Calculated properties

Q: What does r2SCAN give for the point defect Ru_{Cd} in chalcopyrite CdSnAs2 (1/8 substitution) (remark: doubtful)?
A: The net spin magnetic moment per cell is 0.001 μB and the largest local spin magnetic moment μ_spin is 0.000 μB.

Task: estimate the r2SCAN result for the neutral point defect Va_{Sn} in monoclinic CuSnBiSe3 (space group P21/m) (24-site supercell).
Answer: average outward displacement of the defect's nearest neighbors 0.015 Å and maximum change in position of a host atom 0.999 Å

Task: estimate the r2SCAN+rVV10 result for N substituting for O (4-fold site) in CaSc2MoO6 (space group R3) (1 in 24).
Answer: net spin magnetic moment per cell 7 μB and largest local spin magnetic moment μ_spin 1.207 μB

Q: What does r2SCAN give for Bi substituting for Te in AgIn3Sb2Te2 (space group P-4m2) (25% Bi)?
A: The lattice parameter along the a axis is 4.588 Å, the lattice parameter c is 13.23 Å, the average distance from the dopant site to its 4 nearest neighbors is 2.880 Å and the ΔV_atom/V_atom is 0.342 %.

Q: What does AM05 give for Pb substituting for In (site 2 of 2) in Sc3In2AlN6 (space group Amm2) (25% Pb) (remark: doubtful)?
A: The net spin magnetic moment per cell is 0.312 μB and the largest local spin magnetic moment μ_spin is 0.062 μB.

Q: What does r2SCAN give for tetragonal YScPd2(110) surface (space group P4/mmm) (thickness t = 4.7 Å)?
A: The work function Φ is 3.15 eV.

Q: What does r2SCAN+rVV10 give for the neutral point defect Va_{Fe} in rhombohedral Mg2FeCo3 (space group R-3m) (24-site supercell)?
A: The D(E) averaged from about 0.4 eV below to about 0.4 eV above E_F is 0.658 states/eV per atom, the electron spin polarization in an energy window around E_F is -49.79 %, the net spin magnetic moment per cell is 26.6 μB and the largest local spin magnetic moment μ_spin is 2.878 μB.

Task: estimate the HSE06 result for the (001) surface of Zr2NiCu (space group P21/m) (11.9 Å film).
Answer: calculated E_gap 0.00 eV